[revPBE] Co1 Fe1 (space group R-3m): density of states within about 0.2 eV of the Fermi energy = 1.127 states/eV per atom, mean Fermi speed = 2.873 10⁵ m/s, spin polarisation near the Fermi level = -44.92 %, highest spin magnetic moment among all atomic sites = 2.450 μ_B; vs experiment: Co1 Fe1 (CuZn type, Pm-3m): ordered moment 3 μB (for Fe, ordered state)
[LDA] Ge1 Si1 Ti1 (space group C2/m), biaxially strained by +2.4% in the (001) plane: density of states within about 0.4 eV of the Fermi energy = 0.355 states/eV per atom, strain energy E_s = 13.12 meV/atom, mean in-plane stress (negative in compression) = 5.686 GPa
[r2SCAN] ordered Al0.5Ga0.5 (space group Pnma): calculated band gap E_g = 0.0 eV
[LDA] ordered Al0.5Ga0.5P (space group P-4m2): directionally averaged hole effective mass (harmonic mean) = 0.254 m₀
[LDA] Mo2SSe2Te (space group P3m1), P3m1 order with 27% unlike pairs (remark: doubtful: it includes the strain energy of another functional's geometry): total energy minus that of the P3m1 configuration in which 8% of pairs are unlike = 3.063 meV/atom
[HSE06@PBE] Cl1 In2 N1 (space group Pmn21): calculated band gap E_g = 1.6 eV
[PBEsol] L10 AuCu (space group P4/mmm), biaxially strained by -1% in the (001) plane: density of states within about 0.2 eV of the Fermi energy = 0.260 states/eV per atom, mean in-plane stress (negative in compression) = -1.697 GPa
[PBEsol] Nb1 O4 Sn1 (space group Cmmm), under an applied pressure of 9 GPa: volume = 12 A^3/atom
[PBE] Hf1 O8 Si2 Zr1 (space group I-4m2), ε_[100] = -1.2%, uniaxial: volume = 11 A^3/atom
[r2SCAN] Se2 Ta1, freestanding sheet: work function Φ = 4.8 eV
[MACE-MPA-0+D3(BJ) (machine-learned potential)] Bi2 Cl8 S2 Zn3 (space group C2/m), biaxially strained by -1.5% in the (001) plane: strain energy E_s = 2.437 meV/atom, mean in-plane stress (negative in compression) = -1.121 GPa
[SCAN] ordered W0.5Mo0.5Se2, freestanding sheet, in the WMoS4 lattice: electron affinity (EA) = 3.7 eV
[PBEsol] Co3 Ge1 Ni1 Si3 (space group R3), biaxially strained by +2% in the (0001) plane: (0001) out-of-plane strain = -1.487 %
[r2SCAN] Cd1 Mg2 Se1 Te2 (space group P3m1): volume = 32 A^3/atom
[LDA] ordered HgS0.6Se0.4 (space group R3m): lowest Γ-point phonon frequency excluding acoustic modes (imaginary reported as negative) = 17.35 cm-1
[PBEsol] S4 Ta1 W1, freestanding sheet: work function Φ = 5.9 eV